First-principles data

We ran DFT (r2SCAN) on interstitial H in alpha-quartz SiO2 (P3221) (charge +1, C1 symmetry, local vibrational mode: the highest of 2, mainly a stretch of O-H) (remark: may depend on the cell's size and k-points; rough, as the stretch pulls hard on its neighbours) and found that its harmonic frequency is 3186 1/cm, its harmonic frequency with the defect's H replaced by D is 2325 1/cm and its harmonic LVM frequency with one ¹⁶O located 1.00 Å from the defect H replaced by ¹⁸O is 3175 1/cm.